Computed values

According to optB88-vdW//rev-vdW-DF2, Ru(acac)3* → Ru(CH3C(O)CHC(CH2)O)(acac)2* + H* on Ru(10-11) (acac: acetylacetonate) (remark: the same calculation in rev-vdW-DF2 missed its lab check; the barrier may be far too high, as the path may not begin at the reactant's lowest pose) has an Ea,app (from the gas-phase reactant) of -4.87 eV.